Q: What does r2SCAN give for Ti4AlN2 (Cmcm)?
A: The B0 is 185 GPa.

Task: estimate the r2SCAN result for Sn8FePr4 (Pmm2).
Answer: B0 59 GPa

Q: What does PBEsol give for Cu3Se2 (P-421m)?
A: The B0 is 88 GPa.

Task: estimate the r2SCAN result for Al3Co20B6 (Fm-3m).
Answer: B0 213 GPa

Task: estimate the r2SCAN result for FeNiPt2 (P4/mmm).
Answer: B0 232 GPa

Q: What does r2SCAN give for La3Ni2In7 (Cmmm)?
A: The B0 is 68 GPa.

Task: estimate the r2SCAN result for tetragonal CdP2.
Answer: B0 62 GPa

Task: estimate the r2SCAN result for Y3Rh2Cu (P-3m1).
Answer: B0 101 GPa

Q: What does r2SCAN+rVV10 give for YAsS4 (P-1)?
A: The B0 is 22 GPa.

Q: What does r2SCAN give for AgAsO3 (R-3)?
A: The B0 is 128 GPa.

Q: What does r2SCAN+U give for LiFe8O12 (P1)?
A: The B0 is 176 GPa.

Task: estimate the r2SCAN result for MoZrN2 (P63/mmc).
Answer: B0 289 GPa